DFT results

compound & case & theory & remark & ⁷¹Ga C_Q [MHz] \\
\hline
amorphous InGaZnO$_{4}$ quenched at 270 K/ps & Ga atom (bonded to 4 O; 3.86 Å from the defect) at interstitial H (charge +1; as a hydroxyl; nearest metals Zn at 2.3 Å, Zn at 2.4 Å, Ga at 2.5 Å, Ga at 2.8 Å and In at 3.2 Å) & LAK on r²SCAN geometries & such values missed their lab check; a learned potential made the glass & 11.4 \\